DFT results

According to r²SCAN on r²SCAN+rVV10 geometries, intact adsorbed RuCp2 on amorphous SiO₂ with a surface OH density of 4.1 nm⁻² (areal coverage of 0.69 per square nanometer) (remark: one small patch, and a learned potential made the glass; the surface is metastable, as it has a lower form) has a ΔVL on adsorption with respect to the adsorbate-free substrate of -0.31 eV.